First-principles data

compound & case & functional & remark & Hf 4f7/2 core-electron binding energy (CEBE) from the adsorbate-free substrate's vacuum level on a scale anchored to one measured line [eV] \\
\hline
hydroxylated m-HfO2(-111) with terminal and bridging OH coverages of 2.3 and 2.3 nm⁻² & Hf atom (in C12H14Hf; bonded to 10 C, and to 2 O of the surface) of the adsorbed product of the step O-H* + O-Hf(MeCp)2(OMe)* → (O)2Hf(MeCp)2* + MeOH (earlier: Hf(MeCp)2Me(OMe) binds at O-H and loses Me as CH4), adsorption density 0.76 nm⁻² & PBEsol ΔSCF on r2SCAN+rVV10 geometries & its lab check passed, but had no case like this; its calibration, in a metal, may not carry over; the product may have lower forms; less sure for a transition metal in a compound & 20.97 \\